Calculated properties

Task: estimate the transition-state theory with Eckart tunneling on r2SCAN-D4//ωB97X-D3(BJ) result for the gas-phase insertion Si(CH3)4 + SiHCl → CH3SiHClSi(CH3)2CH3 (remark: the same calculation in ωB97M-V missed its lab check on rates; may be far slower at low pressure).
Answer: decadic logarithm of the reaction rate constant in cm³ per molecule per second at 100 °C in the high-pressure limit -21.1, decadic logarithm of the reaction rate constant in cm³ per molecule per second at 200 °C in the high-pressure limit -19.7, decadic logarithm of the reaction rate constant in cm³ per molecule per second at 300 °C in the high-pressure limit -18.7 and decadic logarithm of the reaction rate constant in cm³ per molecule per second at 400 °C in the high-pressure limit -18.0

Q: What does r2SCAN+rVV10 give for the etch step *AlF2 + HF(g) → *AlF2-F + H (on 1 O), where F is shared with Al (HF splitting its H-F bond; once the site has reacted with 2 HF) on α-Al2O3 (0001), clean surface (simulation cell with a 1.37 nm² cross-section parallel to the surface) (remark: not checked against measurements)?
A: The E(product) − E(separated reactants) is -3.48 eV.

Q: What does DFT (PBEsol) give for the band of the antisymmetric deformation of CH3 bonded to two Zn (2 modes per cell) at the reacting site after the step AlMe2* → AlMe* + Me* (earlier: AlMe3 monomer dissociates at its bond to Me) on bare amorphous InGaZnO4 (1.2 nm² cell) (remark: not checked against measurements; one small patch, and a learned potential made the glass; the product may have lower forms)?
A: The IIR per cell (E ⊥ surface) is 0.4 km/mol.

Task: estimate the LAK on r2SCAN geometries result for an O atom (bonded to 1 In, 1 Ga and 2 Zn at 1.96 to 2.18 Å) in amorphous In-Ga-Zn oxide (In:Ga:Zn = 2:1:2) (defect-free, quenched sample 5) (remark: such values missed their lab check; a learned potential made the glass).
Answer: C_Q (e²qQ/h) of ¹⁷O -1.72 MHz

Q: What does r2SCAN ΔSCF on r2SCAN+rVV10 geometries give for a C atom (in C8H22N2Si; bonded to 3 H and C; C-C 1.53 Å) of reacted SiH2(NHtBu)2 (turned into C8H23N2Si (with H from the slab, on Ru)) on Ru(0001) with one fcc-bound H atom per top-layer Ru atom (adsorbed at an areal density of 0.63/nm²) (remark: its lab check passed, but had no case like this; other products may be lower; the hole is probably overscreened in this small cell)?
A: The BE(C 1s) relative to the Fermi edge with single-line experimental calibration is 284.71 eV.

Task: estimate the DD-RSH-CAM result for a strontium substitutional on hafnium (Sr_Hf) in HZO in P-1 (alloy with ordered site occupancies).
Answer: distance between Sr and its nearest neighbor O in the +1 charge state 2.25 Å, strontium displacement from the lattice site in the +1 charge state 0.24 Å, distance between Sr and its nearest neighbor O in the 0 charge state 2.27 Å, strontium displacement from the lattice site in the 0 charge state 0.18 Å, distance between Sr and its nearest neighbor O in the -2 charge state 2.27 Å and strontium displacement from the lattice site in the -2 charge state 0.11 Å

Task: estimate the rev-vdW-DF2 result for the band of the skeletal bend at Mo bonded to Cl and three O (mixed with the torsion of OH bonded to Si; 2 modes per cell) at the reacting site after the step O-H* + MoO2Cl2 → O-MoO2Cl* + HCl on OH-functionalized Si(111) surface with one group bonded to each top-layer Si (cell covering 1.2 square nanometres) (remark: not checked against measurements; an idealized termination; the product may have lower forms).
Answer: IIR per cell (E ⊥ surface) 2.6 km/mol

Q: What does HSE06 on r2SCAN geometries give for the V_In defect at the 30° Shockley partial with In core in cubic indium phosphide in F-43m (Burgers vector 1/6⟨112⟩, line along ⟨110⟩, glide plane (111), core structure: glide set, with its core atoms paired along the line, one defect per 16.7 Å of line) (remark: the same calculation in r2SCAN missed its lab check in Si; the core shifts or is rebuilt, so it depends on the defects' spacing; includes the potential of a charged line, which depends on the cell; a neighbour fills the vacancy at the core or in the bulk)?
A: The binding energy to the dislocation (positive = attractive) at a Fermi level 0.83 eV above the VBM is 1.92 eV and the binding energy to the dislocation (positive = attractive) at a Fermi level 1.33 eV above the VBM is 1.47 eV.

Q: What does LAK ΔSCF on r2SCAN geometries give for a hydroxyl's O at an O vacancy holding two H (charge +2) in amorphous indium-zinc oxide (1:1 In:Zn) (remark: a learned potential made the glass; without the cell's charged background, about 0.2 eV higher per unit of positive charge; some sites aren't minima in HSE06; some sites include a lasting rearrangement of the glass)?
A: The site-averaged O 1s CLS (7 sites, site BE minus mean O BE in the defect-free film) is 1.66 eV, the O 1s core-level binding energy shift relative to the O average in the defect-free film (minimum over 7 sites) is 1.47 eV and the ΔBE(O 1s) relative to the O mean in the defect-free film (max of 7 sites) is 2.03 eV.

Task: estimate the r2SCAN on r2SCAN+rVV10 geometries result for a Hf atom (bonded to 4 N, and to 2 O of the surface) of intact adsorbed Hf(NMe2)4 on bare (010) β-Ga2O3 (adsorbed at an areal density of 0.73/nm²) (remark: the surface is metastable, as it has a lower form; partly dissociated, with a bond stretched by over 18%; a bond of the surface opens).
Answer: Bader effective charge of hafnium in the ground state 2.50 e, q_Bader(Hf) with the core hole (hole charge included) 2.49 e and Bader electron gain ΔN of the adsorbate in response to core ionization (overestimates the transferred charge) 0.38

Q: What does RPBE//rev-vdW-DF2 give for the reaction Co(tmeda)Cl2* → Co(CH3N(CH3)CH2CHN(CH3)CH3)Cl2* + H* on Si-terminated CoSi2(111) precovered with 16.1 Si per nm² (1.49 nm² cell, tmeda: tetramethylethylenediamine) (remark: the clean surface was searched harder than the layer; only an estimate, as no saddle converged; a reactant or product has no intact minimum; the clean surface's value is doubtful; it binds differently on the clean surface)?
A: The difference in gas-referenced transition-state energy between the covered and clean surfaces (covered − clean) is 0.13 eV.

Task: estimate the r2SCAN meta-GGA result for Ru on Si's site in TiSi2 in Cmcm (the lowest of the inequivalent sites) (remark: not checked against measurements).
Answer: Ru impurity formation energy, referenced to bulk Ru and bulk Si -0.02 eV

Task: estimate the HSE06 on r2SCAN geometries result for an O atom (bonded to 1 In and 2 Ga; 2.95 Å from the defect) at an O vacancy (charge +2; the missing O was bonded to 2 Ga and 1 Zn; nearest metals Ga at 2.5 Å, Zn at 2.7 Å, Ga at 2.7 Å, Ga at 2.9 Å and Ga at 3.1 Å) in a-InGaZnO (In:Ga:Zn = 1:2:1) (remark: such values missed their lab check; a learned potential made the glass).
Answer: C_Q (e²qQ/h) of ¹⁷O 4.89 MHz

Task: estimate the r2SCAN meta-GGA result for S bound to a monovacancy in hexagonal titanium in P63/mmc (S at a site neighboring 10 Ti) (remark: rough, from a coarse k-mesh).
Answer: relaxation volume -5.5 Å³

Q: What does HSE06 hybrid DFT give for a silicon substitutional on lanthanum paired with a nitrogen substitutional on oxygen (Si_La–N_O) in hexagonal lanthanum oxide in P-3m1 (charge +3, spin 1/2, on the O site with 4 La at a mean 2.39 Å, about C1 symmetry, nucleus: Si with 3 O at 1.63 to 1.64 Å and 1 N at 1.82 Å, part of the defect, 1.82 Å from the atom with the most spin) (remark: the isotropic part lacks core polarization)?
A: The Fermi-contact hyperfine coupling a for silicon-29 is 25.3 MHz and the axial component b of the ²⁹Si hyperfine tensor (A∥ = a + 2b) is -1.04 MHz.

Task: estimate the r2SCAN meta-GGA result for the 22 non-hydroxyl O atoms (those within 4 Å of the defect) at an O vacancy holding two H (charge +2; as one H on metal and a hydroxyl; the missing O was bonded to 3 Ga; nearest metals Ga at 1.9 Å, Ga at 2.0 Å, Ga at 2.4 Å, In at 3.3 Å and Ga at 3.3 Å) in amorphous In-Ga oxide (In:Ga = 1:1) (remark: not checked against measurements; a learned potential made the glass; without the cell's charged background, about 0.2 eV higher per unit of positive charge).
Answer: mean initial-state chemical shift in O 1s binding energy with respect to the same sites in the defect-free host 0.16 eV

Q: What does one-shot HSE06 on r2SCAN+rVV10 orbitals and geometries give for a free-standing (001) film of 6 cation layers cut from monoclinic (P21/c) ZrO2 (2×1 cell, bare, doped with 2 Sc for Zr and 1 O vacancy per 54 Å² cell, dopants in the second cation layer) (remark: the same calculation in r2SCAN+rVV10 missed its lab check; includes a move of the O vacancy to the surface; the doped film is only metastable with the dopants in the middle; includes a rearrangement of a face with the dopants in the middle)?
A: The E_seg, energy with the dopants at the segregated site minus that with them at the film center is -0.327 eV per Sc.

Q: What does LC-ωPBE + transition-state theory with a kT/h prefactor give for an O vacancy near the interface of SiO2 deposited on the polar faces of Al0.25Ga0.75N (3.0 Å into the amorphous SiO2 from interface 1, the metal face, (0001), of Al0.25Ga0.75N against SiO2, total charge 0, reaction: Si-Si + a free H atom → Si• + H-Si, or a bridge of H) (remark: one path at one site in one model; not checked against measurements)?
A: The base-10 logarithm of the zero-point-corrected forward rate in s⁻¹ at 125 °C is 9.8, the base-10 logarithm of the zero-point-corrected forward rate in s⁻¹ at 400 °C is 11.3, the log10 of the reverse-reaction rate per second with zero-point vibrational energy correction, 125 °C is 5.1 and the log10 of the reverse-reaction rate per second with zero-point vibrational energy correction, 400 °C is 8.5.

Task: estimate the DFT (PBEsol) result for polar orthorhombic HfO2 (space group 29) with cation-site Ba at 6.25% and compensating O vacancies on 3.12% of the O sublattice ((111) thin film, in-plane biaxial strain +2%, one Hf30Ba2O62 quasirandom supercell, homogeneous ferroelectric switching along the Pbcm path in which O²⁻ penetrates the cation planes) (remark: not checked against measurements).
Answer: polarization reversal barrier 148.6 meV per formula unit, energy difference between the reversed and initial states at fixed dopant positions 6.3 meV per formula unit and c-axis spontaneous polarization, half the polarization change on switching 71.5 μC/cm²

Task: estimate the rev-vdW-DF2 result for PtSSe (Se-Pt-S from the top) on PtSe2 halfway between AbC AbC and AbC BcA stacking (anion positions in capital letters, lowest plane first, strained to remove the lattice mismatch) (remark: not checked against measurements; sensitive to the choice of valence shells).
Answer: relative energy with respect to AbC AbC stacking 73.67 meV per unit cell and interlayer separation measured between the facing planes of atoms 2.944 Å

Q: What does optB88-vdW//rev-vdW-DF2 give for cyclo[CCCH2CHCCCHCH] adsorbed on Ir(100) (remark: the same calculation in rev-vdW-DF2 missed its lab check)?
A: The ΔE_form (ref. CH4(g) and H2(g)) is 7.67 eV.

Task: estimate the ωB97M-V/SMD//B3LYP-D4 with 12 explicit outer waters result for [Ba(NH3)(H2O)8]2+ in water (capped square antiprismatic, singlet).
Answer: net intrinsic atomic orbital charge of the outer-sphere water molecules 0.39 e

Q: What does rev-vdW-DF2 on r2SCAN+rVV10 geometries give for one N2 molecule in amorphous phase of LaAlO3 (at one cell's bottleneck, in a ring of 2 Al, 2 La and 4 O atoms, centred 1.54 Å from the nearest atom of the undisturbed glass, closest contact N to O 2.32 Å) (remark: not checked against measurements; a learned potential made the glass; bonds of the glass change; a lower path may be missing)?
A: The permeation barrier (highest point on the lowest-barrier path through the glass, relative to the free gas) is 3.13 eV and the migration energy Em (deepest site to the peak of the lowest-barrier path across the glass) is 2.39 eV.

Q: What does rev-vdW-DF2 on r2SCAN+rVV10 geometries give for one In adatom on free-standing monolayer 1H-MoS2 with two S vacancies, one per face at the closest possible separation, under 4% biaxial tensile strain (remark: the same calculation in r2SCAN+rVV10 missed its lab check)?
A: The E_bind at the most favourable binding site, free-atom reference, positive when bound is 2.63 eV and the ΔE at the most stable site, relative to an adatom on the defect-free sheet is -0.77 eV.

Task: estimate the rev-vdW-DF2 result for the band of the antisymmetric Ru-C stretch of C bonded to O and Ru (one mode per cell) at the reacting site after the step O-Ru(C5H5)(CO)2* + H2O → O-Ru(OH)(CO)2* + CpH (earlier: RuCpEt(CO)2 binds at O-H and loses Et as C2H6) on low-cristobalite SiO2(101) (single-silanol coverage: 4.9 nm⁻²) (cell covering 1.6 square nanometres) (remark: such values missed their lab check in r2SCAN+rVV10; the product may have lower forms; less sure, as it couples to atoms that were held).
Answer: harmonic vibrational wavenumber ν̃ 525 cm⁻¹

Task: estimate the ωB97M-V/SMD//B3LYP-D4 result for the first transition state in the aqueous cleavage of the Si-O bond of SiF3-OSn(OH)3 (a cluster model of a silicate of Sn) by F⁻ (3 further explicit waters, etchant at 1 mol/L, associative path; at this point: Si-F forms).
Answer: Si-O WBO (bond to leaving group) 0.88, partial charge on the central Si from IAO population analysis 2.04 e, charge of the departing O atom in the intrinsic atomic orbital basis -1.05 e and bond order (Wiberg) of the nascent Si–F bond 0.19

Q: What does RPBE//rev-vdW-DF2 give for the reaction ZrCp2* + H* → Zr(Cp)* + CpH* on Al-terminated D023-ZrAl3(110) (remark: this method puts whole depositions too far uphill)?
A: The reaction energy for separately adsorbed reactants and products is -0.59 eV.

Task: estimate the r2SCAN meta-GGA result for an O atom (bonded to 1 Ga and 2 Zn; 3.94 Å from the defect) at an O vacancy holding one H (charge -1; as H on metal; the missing O was bonded to 2 Ga and 1 Zn; nearest metals Zn at 1.7 Å, Ga at 1.9 Å, Zn at 2.5 Å, Zn at 3.0 Å and Ga at 3.1 Å) in amorphous gallium-zinc oxide (1:1 Ga:Zn) (remark: not checked against measurements; a learned potential made the glass; metals trap two of the electrons; includes a lasting rearrangement of the glass; without the cell's charged background, about 0.2 eV higher per unit of positive charge; with the core hole its sign may differ).
Answer: O 1s binding energy shift without final-state effects, relative to the O average in the defect-free film 0.14 eV and O 1s BE shift (initial state only, same atom, defective minus pristine) 0.15 eV

Task: estimate the G0W0@ωB97X-D3(BJ)//ωB97X-D3(BJ) result for gaseous TaCl4(NC4H8) (name: tetrachloro(pyrrolidino)tantalum) (remark: not checked against measurements).
Answer: ionisation energy of occupied level 1, counted from the highest, degenerate levels grouped 9.8 eV, ionisation energy of occupied level 2, counted from the highest, degenerate levels grouped 10.6 eV, ionisation energy of occupied level 3, counted from the highest, degenerate levels grouped 11.2 eV, ionisation energy of occupied level 4, counted from the highest, degenerate levels grouped 11.8 eV, ionisation energy of occupied level 5, counted from the highest, degenerate levels grouped 12.1 eV and ionisation energy of occupied level 6, counted from the highest, degenerate levels grouped 12.1 eV

Q: What does DFT (PBEsol) give for a single iridium adatom at the B-type step edge, with its triangular microfacet, on palladium (111) (remark: the adatom is metastable, as it's lower once it enters or rearranges the surface)?
A: The nearest-neighbour distance to Pd at the foot of the step is 2.50 Å, the q_Bader at the step foot is -0.01 e and the Hirshfeld local magnetic moment magnitude at the bottom of the step is 1.08 Bohr magnetons.

Q: What does r2SCAN-D4/SMD//B3LYP-D4 with no outer waters give for the aqueous conversion of [Ce(C2O4)3(H2O)2]³⁻ (distorted dodecahedral, doublet, ligand bound by 6 carboxyl O) to [Ce(C2O4)3(H2O)3]³⁻ (capped square antiprismatic, doublet, ligand bound by 6 carboxyl O) (balanced by liquid water; ligand, in any protonation state: oxalate) (remark: not checked against measurements; Ce's f orbital was held fixed, which can move it by several kJ/mol)?
A: The Gibbs energy change under standard-state conditions at 25 °C is 12.6 kJ/mol.

Task: estimate the HSE06 on r2SCAN geometries result for an O atom (bonded to 2 In and 1 Zn; 2.54 Å from the defect) at interstitial H (charge -1; as H on metal; nearest metals Zn at 1.6 Å, In at 1.9 Å, Zn at 2.7 Å, Zn at 3.0 Å and Zn at 3.1 Å) in amorphous indium-zinc oxide (1:3 In:Zn) (remark: such values missed their lab check; a learned potential made the glass; usually not the lowest form at this charge).
Answer: C_Q (e²qQ/h) of ¹⁷O 5.33 MHz